We ran r2SCAN+rVV10 on As substituting for N (site 3 of 4) in Sc7AlN8 (P2/m) (1 in 16) and found that its substitution energy is 5.24 eV.

We ran r2SCAN+rVV10 on a Sr-for-Rb substitution (site 2 of 2) in Rb2ThSnS4 (P2/m) (1 out of 8) and found that its substitution energy is 0.03 eV.

When a Zn-for-Pt substitution in PtPd3P (C2/m) (1 out of 6) is calculated with r2SCAN, the substitution energy is -0.19 eV.

We ran HSE06 on a Li-for-Pt substitution in Cr3Si-type Mo3Pt (1 out of 8) and found that its substitution energy is 1.69 eV.

When a Zn-for-In substitution in InSnSb (P3m1) (1 out of 9) is calculated with PBEsol (remark: doubtful), the substitution energy is 0.36 eV.

We ran r2SCAN on an As-for-Si substitution in Mo6GaSi (Pm-3) (1 out of 4) and found that its substitution energy is 0.92 eV.

We ran PET-MAD-S 1.6 (machine-learned potential) on an Y-for-Ti substitution in NiAs-type titanium monoselenide (1 out of 18) and found that its substitution energy is -0.98 eV.

When a vanadium-for-Sn substitution in 2H-tin disulfide (P-3m1) (1 out of 9) is calculated with r2SCAN+rVV10 (remark: doubtful: it includes the strain energy of another functional's geometry), the substitution energy is -0.53 eV.

When a Ni-for-Ir substitution in Sr2CaLaIr (P4/mmm) (1 out of 6) is calculated with vdW-DF-C09 (remark: doubtful: it includes the strain energy of another functional's geometry), the substitution energy is 1.10 eV.

We ran r2SCAN on a Pt-for-Ru substitution in MgLa4Ru (F-43m) (1 out of 4) and found that its substitution energy is -1.80 eV.

We ran mBEEF on a Hf-for-vanadium substitution in VNbO4 (Pmma) (1 out of 4) (remark: doubtful: it includes the strain energy of another functional's geometry) and found that its substitution energy is -2.43 eV.

We ran r2SCAN+SOC on a P-for-N substitution in beta-TaNO (P21/c) (1 out of 16) (remark: doubtful: it includes the strain energy of another functional's geometry) and found that its substitution energy is 4.83 eV.

We ran PBEsol on an In-for-Pd substitution in Pd2Sn3 (P63/mmc) (1 out of 12) (remark: doubtful) and found that its substitution energy is 1.56 eV.

We ran PET-OMat-S (machine-learned potential) on a Bi-for-Hf substitution in SnHfSe3 (P-1) (1 out of 6) (remark: doubtful: it includes the strain energy of another functional's geometry) and found that its substitution energy is 2.65 eV.

We ran r2SCAN on a Sc-for-Ta substitution in TaNb2W5 (I4/mmm) (1 out of 4) and found that its substitution energy is 1.52 eV.

When an Al-for-Ga substitution in LaPdGa (P-6m2) (1 out of 12) is calculated with r2SCAN+SOC (remark: doubtful: it includes the strain energy of another functional's geometry), the substitution energy is 0.34 eV.